Simulation summary

DFT-PBEsol gives neutral antisite Zn on the Mg sublattice (Zn_{Mg}) (site 1 of 2) in MgZnSiO4 [C2/m] (28-atom cell, from the pure elements) an E_f of 2.99 eV.

DFT-r2SCAN gives a neutral S vacancy defect (v_{S}) (site 5 of 8) in a sheet of HfNbSn2S8 (36-atom cell, from the pure elements) an E_f of 2.24 eV.

DFT-HSE06 predicts that a neutral Si vacancy defect (v_{Si}) (site 7 of 11) in GeSi15 [Pmm2] (32-atom cell, Ge-rich) (remark: doubtful: it includes the strain energy of another functional's geometry) has an E_f of 4.31 eV.

DFT-r2SCAN predicts that neutral antisite Co on the Zr sublattice (Co_{Zr}) (site 1 of 2) in HfZr3Co4 [Pmmm] (32-atom cell, from the pure elements) has an E_f of -4.71 eV.

DFT-r2SCAN gives a neutral S vacancy (next to 1 Cd and 3 Zn) in CdZn2S3 [Imm2] (30-atom cell, from the pure elements) an E_f of 3.68 eV.

GAM predicts that a neutral O vacancy (next to 1 Ga and 1 Ge) in Sr3Ga3Ge2TaO14 [P321] (46-atom cell, from the pure elements) (remark: doubtful: it includes the strain energy of another functional's geometry) has an E_f of 3.44 eV.

PET-OMat-S (machine-learned potential) gives a neutral Zn vacancy defect (v_{Zn}) (site 2 of 4) in ZnSe [R3m] (32-atom cell, Se-rich) an E_f of 1.55 eV.

PET-OMat-S (machine-learned potential) gives neutral interstitial Sn (Sn_{i}) in Sn3Si4 [C2/m] (42-atom cell, Si-rich) (remark: doubtful: the cell, or its vacuum, may be too small for this result) an E_f of 2.16 eV.